Calculated properties

Formula	Case	Functional	Remark	(+5/+2) charge transition level above the VBM of amorphous In2O3 [eV]
substitutional nitrogen (N_O) near the interface in an amorphous HfO2-on-In2O3 stack, both layers amorphous	0.6 Å into the amorphous In2O3 from interface 1	TASK	one site in one model; the glass itself may hold the carrier; includes a wider rearrangement of the stack; a lower state of another sort isn't counted; the same calculation in HSE06 missed its lab check	1.42